First-principles data

1. vdW bilayer of Al2Se3 with α-In2Se3-type layers stacked AcBbA BcCaB and their four-coordinate sides in contact, atomic planes listed from the bottom, A/B/C for anions and a/b/c for cations: HSE06 on r2SCAN+rVV10 geometries (remark: not checked against measurements) V_top − V_bottom (mean electrostatic potential at each layer's atoms) 4.8 mV